Compound & System & Method & Result \\
\hline
gaseous Ni(PF3)4 & name: tetrakis(trifluorophosphine)nickel & ωB97M-V//ωB97X-D3(BJ) & P 3p component of the MO hosting the attached electron after geometry relaxation of the anion 62 %; F 2p component of the MO hosting the attached electron after geometry relaxation of the anion 22 %; P 3s component of the MO hosting the attached electron after geometry relaxation of the anion 6 %; contribution from outside the free atoms' occupied shells to the extra electron's orbital in the optimised anion 6 %; root-mean-square (RMS) radius of the orbital occupied by the extra electron in the geometry-optimized anion 1.9 Å \\
gaseous PCl2(SMe) & name: dichloro(methanethiolato)phosphine & ωB97M-V//ωB97X-D3(BJ) & P 3p component of the MO hosting the attached electron after geometry relaxation of the anion 65 %; S 3p component of the MO hosting the attached electron after geometry relaxation of the anion 19 %; Cl 3p component of the MO hosting the attached electron after geometry relaxation of the anion 12 %; root-mean-square (RMS) radius of the orbital occupied by the extra electron in the geometry-optimized anion 1.9 Å \\
gaseous PFCl2 & name: dichlorofluorophosphine & ωB97M-V//ωB97X-D3(BJ) & P 3p component of the MO hosting the attached electron after geometry relaxation of the anion 73 %; Cl 3p component of the MO hosting the attached electron after geometry relaxation of the anion 18 %; F 2p component of the MO hosting the attached electron after geometry relaxation of the anion 6 %; root-mean-square (RMS) radius of the orbital occupied by the extra electron in the geometry-optimized anion 1.7 Å \\
gaseous CuCp(PF3) & name: (cyclopentadienyl)(trifluorophosphine)copper & ωB97M-V//ωB97X-D3(BJ) & P 3p component of the MO hosting the attached electron after geometry relaxation of the anion 60 %; F 2p component of the MO hosting the attached electron after geometry relaxation of the anion 21 %; P 3s component of the MO hosting the attached electron after geometry relaxation of the anion 4 %; Cu 3d component of the MO hosting the attached electron after geometry relaxation of the anion 4 %; contribution from outside the free atoms' occupied shells to the extra electron's orbital in the optimised anion 4 %; root-mean-square (RMS) radius of the orbital occupied by the extra electron in the geometry-optimized anion 1.8 Å \\